Calculated properties

| Compound | Symmetry | Case | Theory | Result |
|---|---|---|---|---|
| NbMoMn4AlSn | P4/mmm | - | r2SCAN+rVV10 | max. atomic moment 3.42 Bohr magnetons; saturation magnetisation μ_0M_s 1.03 T; absolute value of the spin polarization at EF 25 %; energy of the lowest non-ferromagnetic order relative to the ferromagnetic state 44 meV per magnetic atom |
| CaCu2MnTc4O12 | Immm | - | r2SCAN+U | volumetric mass density 6.24 g/cm3; energy relative to competing phases 21 meV atom⁻¹ |
| Fe2O(AsO4) | C2/c | - | r2SCAN+U | volumetric mass density 4.59 g/cm3; energy relative to competing phases 29 meV atom⁻¹ |
| Rh(NO3)3 | R-3c | wavelength: 589 | HSE06 with independent particles | optical absorption coefficient at 589 nm (HSE06 bands) 0 per μm; electronic contribution to the relative permittivity from HSE06 bands at the independent-particle level 2.81; HSE06 Abbe number 20.5 |